Calculated properties

| Crystal | System | Method | Remark | Result |
|---|---|---|---|---|
| rutile TiO2 with 1 Bi for Ti and 1 interstitial H in 16 formula units | lowest arrangement found, stress-free, space group P1, the ideal rutile cell's axes a ≤ b | PBEsol on r2SCAN+rVV10 geometries | not checked against measurements; the rutile cell can't hold a distortion that may lower it | mean Z*$_{aa}$(O) -3.01 e; ⟨Z*$_{bb}$⟩ of O -3.05 e; mean oxygen Born dynamical charge along c -3.62 e; mean Z*$_{aa}$(H) 0.77 e; ⟨Z*$_{bb}$⟩ of H 0.57 e; mean hydrogen Born dynamical charge along c 0.44 e |
| perovskite KNbO3 | (110) film at -2% biaxial strain, space group Amm2, pseudocubic axes a ≤ b | PBEsol on r2SCAN+rVV10 geometries | not checked against measurements | mean Z*$_{aa}$(O) -2.96 e; ⟨Z*$_{bb}$⟩ of O -2.96 e; mean oxygen Born dynamical charge along c -3.37 e |